Simulation summary

compound & space group & theory & remark & highest zone-center phonon [cm-1] \\
\hline
Pt2GeSi & Pmc2_1 & DFT-LDA & without LO-TO splitting & 389 \\
TiMoCoAu & P4mm & GGA-PBE & without LO-TO splitting & 262 \\